Computed values

Q: What does HSE06 give for neutral H at an interstitial site (Hᵢ) in Ge₂OF₄ (Cc, No. 9) (supercell of 28 atoms)?
A: The computed energy gap between occupied and unoccupied states is 2.300 eV and the net spin magnetisation per cell is 1 Bohr magnetons.

Q: What does DD-PBE0 give for a neutral H vacancy (site 2 of 2) in HfSeH2 (R3m) (32-atom cell)?
A: The computed energy gap between occupied and unoccupied states is 0.000 eV.

Task: estimate the N12 result for As substituting for Ge (As_{Ge}) in ordered Sn₀.₁₂₅Ge₀.₁₂₅Si₀.₇₅ (P3m1, No. 156) (1 of 4 replaced).
Answer: computed energy gap between occupied and unoccupied states 0.000 eV

Q: What does vdW-DF-cx give for Sn substituting for Sb (Sn_{Sb}) (site 2 of 7) in ordered AlAs₀.₁₂₅Sb₀.₈₇₅ (P3m1, No. 156) (1 of 21 replaced)?
A: The computed energy gap between occupied and unoccupied states is 0.000 eV.

Task: estimate the HSE06 result for Pb₆SbSnS₈ (P1, No. 1) (long dopant–dopant distance).
Answer: computed energy gap between occupied and unoccupied states 0.000 eV

Task: estimate the PBEsol result for neutral Li at an interstitial site (Liᵢ) in RbCl₂F (P4/mmm, No. 123) (supercell of 32 atoms).
Answer: computed energy gap between occupied and unoccupied states 0.726 eV

Task: estimate the HSEsol result for a neutral H vacancy defect (Vac_{H}) in RbCsHOCl (Cm, No. 8) (supercell of 30 atoms).
Answer: computed energy gap between occupied and unoccupied states 3.266 eV, net spin magnetisation per cell 1 Bohr magnetons and maximum site-projected spin moment 0.750 Bohr magnetons

Task: estimate the HSE06 result for F substituting for O (site 1 of 4) in Cu3V2O8 (P21/c) (1 in 16) (remark: not the ground state).
Answer: computed energy gap between occupied and unoccupied states 1.280 eV, net spin magnetisation per cell 5 Bohr magnetons and maximum site-projected spin moment 0.762 Bohr magnetons

Task: estimate the PBEsol result for Ru substituting for V in Ta2VO6 (P42/mnm) (1 in 4) (remark: not the ground state; doubtful: the moment doesn't fit the electron count, so bands are partly filled on this k-mesh).
Answer: computed energy gap between occupied and unoccupied states 0.000 eV

Task: estimate the PBEsol result for a neutral O vacancy defect (Vac_{O}) (5-fold site) in NiSr₂PoO₆ (C2/m, No. 12) (supercell of 30 atoms).
Answer: computed energy gap between occupied and unoccupied states 0.135 eV

Q: What does PBEsol give for a neutral Pd vacancy (site 4 of 4) in HfZrTiPd4As4 (P1) (33-atom cell)?
A: The computed energy gap between occupied and unoccupied states is 0.000 eV.

Task: estimate the TASK result for Cl substituting for S in Cu2GaAlS4 (I-42m) (1 in 16).
Answer: computed energy gap between occupied and unoccupied states 0.000 eV

Task: estimate the HSE06 result for In substituting for Hg (In_{Hg}) in ordered Mg₀.₅Cd₀.₂₅Hg₀.₂₅Te (P3m1, No. 156) (1 of 4 replaced).
Answer: computed energy gap between occupied and unoccupied states 0.000 eV

Q: What does GW (G0W0 from r2SCAN) give for P substituting for O (P_{O}) (3-fold site) in MgCaAsO₄F (C2/c, No. 15) (6.25% P-doped)?
A: The computed energy gap between occupied and unoccupied states is 3.069 eV.

Task: estimate the PBEsol result for ordered In₀.₈Al₀.₂As₀.₂Sb₀.₈ (Imm2, No. 44).
Answer: computed energy gap between occupied and unoccupied states 0.000 eV

Task: estimate the LDA result for S4O15I2 (P1).
Answer: computed energy gap between occupied and unoccupied states 2.209 eV

Task: estimate the PBEsol result for SnPbMgS₃ (P3m1, No. 156).
Answer: computed energy gap between occupied and unoccupied states 0.046 eV

Task: estimate the r2SCANh result for stannite-type SnHgCu₂Se₄.
Answer: computed energy gap between occupied and unoccupied states 0.127 eV

Q: What does PBEsol give for a neutral Se-on-Pb antisite (Se_{Pb}) (next to 5 S and 1 Se) in ordered PbS₀.₅Se₀.₅ (P4/nmm, No. 129) (supercell of 32 atoms)?
A: The computed energy gap between occupied and unoccupied states is 0.000 eV.

Q: What does SCAN+rVV10 give for a neutral Sn vacancy (site 3 of 5) in Sn5Ge5Si6 (P1) (32-atom cell)?
A: The computed energy gap between occupied and unoccupied states is 0.000 eV.

Q: What does N12 give for Ge substituting for In (Ge_{In}) (site 4 of 4) in In₆NP₅ (Pmm2, No. 25) (1 of 12 replaced)?
A: The computed energy gap between occupied and unoccupied states is 0.000 eV.

Task: estimate the r²SCAN result for Tl substituting for Ge (Tl_{Ge}) (6-fold site) in Cs₂Ge₃Te₅ (C2/m, No. 12) (1 of 9 replaced).
Answer: computed energy gap between occupied and unoccupied states 0.000 eV

Task: estimate the LDA result for a neutral Se-on-Mo antisite (Se_{Mo}) (next to 6 S) in ordered W₀.₂₅Mo₀.₇₅SSe (P6̄m2, No. 187) (supercell of 36 atoms).
Answer: computed energy gap between occupied and unoccupied states 0.000 eV

Task: estimate the HSE06 result for neutral H at an interstitial site (Hᵢ) in ordered MoS₁.₅Te₀.₅ (Pmm2, No. 25) (supercell of 24 atoms).
Answer: computed energy gap between occupied and unoccupied states 0.000 eV

Task: estimate the HSE06 result for Cr substituting for In (Cr_{In}) (site 1 of 2) in bixbyite In₂O₃ (Ia3̄, No. 206) (1 of 16 replaced).
Answer: computed energy gap between occupied and unoccupied states 2.348 eV, net spin magnetisation per cell 3 Bohr magnetons and maximum site-projected spin moment 2.909 Bohr magnetons

Task: estimate the r²SCAN result for AsTe₂ (C2/m, No. 12).
Answer: computed energy gap between occupied and unoccupied states 0.000 eV

Task: estimate the PBEsol result for As substituting for S (As_{S}) (next to 5 Pb and 1 Sn) in SnPb₄S₅ (C2/m, No. 12) (1 of 15 replaced).
Answer: computed energy gap between occupied and unoccupied states 0.000 eV

Q: What does HSE06 give for a neutral P vacancy defect (Vac_{P}) (next to 1 Ga and 3 In) in Ga₄In₂P₃Sb₃ (P3m1, No. 156) (supercell of 48 atoms)?
A: The computed energy gap between occupied and unoccupied states is 0.000 eV.

Task: estimate the PBEsol result for Si substituting for P (Si_{P}) in SnZnPSb (Cc, No. 9) (10% Si-doped).
Answer: computed energy gap between occupied and unoccupied states 0.000 eV

Task: estimate the r2SCAN+D4 result for neutral interstitial Sr (Srᵢ) in BiLuSr₂O₆ (C2/m, No. 12) (supercell of 30 atoms).
Answer: computed energy gap between occupied and unoccupied states 1.106 eV

Q: What does MS-PBEl give for P substituting for S (site 5 of 5) in Hf2Zr2S5Se3 (P3m1) (1 in 15)?
A: The computed energy gap between occupied and unoccupied states is 0.000 eV.

Q: What does HSE06 give for a neutral Ge vacancy (next to 3 Ge and 1 Si) in SnGe5Si8 (Cm) (42-atom cell) (remark: doubtful: the moment doesn't fit the electron count, so bands are partly filled on this k-mesh)?
A: The computed energy gap between occupied and unoccupied states is 0.000 eV, the net spin magnetisation per cell is 0.750 Bohr magnetons and the maximum site-projected spin moment is 0.250 Bohr magnetons.